First-principles data

According to SevenNet-l3i5 (machine-learned potential), BaSr2HfTi2O9 [P-3m1] (remark: doubtful: the cell and its end members may not have kept one structure) has an excess enthalpy over a mechanical mixture of P3̄m1 Ba₃HfTi₂O₉ and P3̄m1 Sr₃HfTi₂O₉ of 4.047 meV atom⁻¹.
At the PBE level, Ti₂HfSrBa₂O₉ [P3m1, No. 156] (remark: doubtful: the cell and its end members may not have kept one structure) shows an excess enthalpy over a mechanical mixture of P3̄m1 Ba₃HfTi₂O₉ and P3̄m1 Sr₃HfTi₂O₉ of 2.830 meV atom⁻¹.